DFT results

## HfCu₂Zn (P4/mmm, #123)
hybrid DFT (HSE06) results
mean atomic volume: 15.1 Å3/atom

## SnSc₂Te₄ (R3m, #160)
vdW-DF-cx results
ΔH_f: -0.95 eV per atom

## NaAlTiSe₄ (I4̄, #82)
CAM-B3LYP results
calculated smallest direct gap: 5.387 eV
median photon energy of the optical transitions: 9.134 eV

## NbMo₃SSe₇ (P3m1, #156), (0001) plane strained biaxially by +1.6%, remaining dimensions unchanged
GFN1-xTB (tight binding) results
calculated E_gap: 0.00 eV